Calculated properties

FePt₂(0 0 1) surface [I4₁/amd], film thickness 11.5 Å; HISS; DOS near EF (about ±0.2 eV): 0.371 states/eV per atom; maximum local spin moment: 3.730 μ_B
MgCdSSe(1 1 0) surface [P4/mmm], film thickness 13.6 Å; DFT-PBEsol; DOS near EF (about ±0.2 eV): 0.069 states/eV per atom
La₃B₂N₄(1 0 0) surface [Immm], film thickness 3.6 Å; r2SCAN+SOC; DOS near EF (about ±0.2 eV): 0.427 states/eV per atom
Co₄ZnGa₃ [R-3m]; DFT-r2SCAN; DOS near EF (about ±0.2 eV): 0.301 states/eV per atom; G_VRH: 104.4 GPa; Young's modulus (Voigt–Reuss–Hill average): 266.7 GPa; elastic constant C11: 357.4 GPa; elastic constant C12: 131.6 GPa; elastic constant C13: 109.1 GPa
Ti5Ni7 [P-3m1], (10-10) surface, 12.4 Å film; DFT-r2SCAN; DOS near EF (about ±0.2 eV): 1.183 states/eV per atom
Sc₃Mn₂PdGe₃(0 1 0) surface [Amm2], film thickness 22.5 Å; DFT-PBEsol (remark: not the ground state); DOS near EF (about ±0.2 eV): 0.800 states/eV per atom; spin polarization near the Fermi level: -26.70 %; maximum local spin moment: 3.164 μ_B
TiV5 [C2/m]; r2SCAN+rVV10; DOS near EF (about ±0.2 eV): 1.649 states/eV per atom
LaPdAuGe₂(1 0 0) surface [P4/nmm], film thickness 4.4 Å; vdW-DF-cx; DOS near EF (about ±0.2 eV): 0.730 states/eV per atom
Mg₃Ge₂(1 0 0) surface [P4₃2₁2], film thickness 8.0 Å; r2SCAN+SOC; DOS near EF (about ±0.2 eV): 0.142 states/eV per atom
Y₅Au₄Al(1 1 0) surface [P4/mmm], film thickness 7.5 Å; DFT-HSE06 (remark: doubtful); DOS near EF (about ±0.2 eV): 0.600 states/eV per atom
Ba₂MgAu(1 1 0) surface [P4/mmm], film thickness 11.4 Å; DFT-r2SCAN; DOS near EF (about ±0.2 eV): 0.970 states/eV per atom
Ba2GaSn6 [Fm-3m]; HSEsol (remark: doubtful); DOS near EF (about ±0.2 eV): 0.338 states/eV per atom
RuIr₄ [I4/m]; DFT-HSE06; DOS near EF (about ±0.2 eV): 0.691 states/eV per atom
Pd₄In₃Al [P4/mmm]; DFT-PBEsol; DOS near EF (about ±0.2 eV): 0.336 states/eV per atom; G_VRH: 42.24 GPa; Young's modulus (Voigt–Reuss–Hill average): 115.4 GPa; elastic constant C11: 180.9 GPa; elastic constant C12: 123.2 GPa; elastic constant C13: 130.0 GPa
Sc₃Au₂Ga₄(0 0 1) surface [C2/m], film thickness 14.6 Å; r2SCAN+SOC; DOS near EF (about ±0.2 eV): 0.427 states/eV per atom
RuRhZnSn(1 1 0) surface [F-43m], film thickness 4.4 Å; HISS+SOC; DOS near EF (about ±0.2 eV): 0.438 states/eV per atom
Co3Ag2Cu2 [R3m], (11-20) surface, 6.5 Å film; DFT-PBEsol; DOS near EF (about ±0.2 eV): 0.785 states/eV per atom; spin polarization near the Fermi level: -60.81 %; maximum local spin moment: 1.872 μ_B
Ti₂AlN(10-10) surface [P6₃/mmc], film thickness 7.7 Å; DFT-PBEsol; DOS near EF (about ±0.2 eV): 0.774 states/eV per atom
Co₂Pt(1 0 0) surface [C2/m], film thickness 15.4 Å; BLYP; DOS near EF (about ±0.2 eV): 1.171 states/eV per atom; spin polarization near the Fermi level: -67.35 %; maximum local spin moment: 1.930 μ_B
Ba2IrO6 [Fm-3m], (110) surface, 5.7 Å film; DFT-PBEsol; DOS near EF (about ±0.2 eV): 0.782 states/eV per atom
TiSe2 [P63/mmc], sheet, 1 layer; r2SCAN+D3(BJ); DOS near EF (about ±0.2 eV): 0.268 states/eV per atom
PtNi₂(1 0 0) surface [C2/m], film thickness 7.7 Å; DFT-r2SCAN; DOS near EF (about ±0.2 eV): 0.774 states/eV per atom; spin polarization near the Fermi level: -64.30 %; maximum local spin moment: 1.094 μ_B
Au₉Sn(1 0 0) surface [C2/m], film thickness 18.6 Å; DFT-PBEsol; DOS near EF (about ±0.2 eV): 0.302 states/eV per atom
Sc₄Ni₅Zn(1 1 0) surface [P4/mmm], film thickness 4.4 Å; DFT-HSE06 (remark: doubtful); DOS near EF (about ±0.2 eV): 0.544 states/eV per atom
TiPt [P4/mmm], (110) surface, 13.8 Å film; DFT-HSE06; DOS near EF (about ±0.2 eV): 0.868 states/eV per atom
BaMg2Ge2, (100) film, about 9 Å thick; DFT-r2SCAN; DOS near EF (about ±0.2 eV): 0.286 states/eV per atom
Hf₂ZrTiTe₈ [C2/m], nanosheet, 2 monolayers; r2SCAN+D3(BJ); DOS near EF (about ±0.2 eV): 0.253 states/eV per atom
VPd₂Au₂(1 1 0) surface [I4/mmm], film thickness 5.9 Å; DFT-PBEsol; DOS near EF (about ±0.2 eV): 0.917 states/eV per atom
ScPtCu [I4mm]; HSEsol; DOS near EF (about ±0.2 eV): 0.412 states/eV per atom; average Fermi velocity: 5.724 10⁵ m/s
AlB2-type CrB₂(10-11) surface, film thickness 9.6 Å; DFT-PBEsol; DOS near EF (about ±0.2 eV): 0.482 states/eV per atom; maximum local spin moment: 0.000 μ_B
HfCoAl₂(0 0 1) surface [Cmcm], film thickness 9.9 Å; DFT-r2SCAN; DOS near EF (about ±0.2 eV): 0.422 states/eV per atom
ScAl2Si2 [P-3m1], (0001) surface, 18.5 Å film; DFT-PBEsol; DOS near EF (about ±0.2 eV): 0.449 states/eV per atom